Computed values

Task: estimate the r²SCAN+D4 result for anatase (titanium(IV) oxide).
Answer: highest zone-center phonon frequency with LO-TO splitting 868 cm⁻¹

Q: What does rev-vdW-DF2 give for strontium iron arsenide (#139) (remark: the same as without the splitting, since it is a metal in rev-vdW-DF2)?
A: The highest zone-center phonon frequency with LO-TO splitting is 292 cm⁻¹.

Q: What does optB86b-vdW give for Ti2AlC MAX phase (#194) (remark: the same as without the splitting, since it is a metal in optB86b-vdW)?
A: The highest zone-center phonon frequency with LO-TO splitting is 651 cm⁻¹.

Q: What does B3LYP give for ZnTe (F-43m)?
A: The highest zone-center phonon frequency with LO-TO splitting is 195 cm⁻¹ and the ωLO(q → 0) is 195 cm⁻¹.
Measurements on it find a zone-centre LO phonon of 205 cm⁻¹ (zincblende).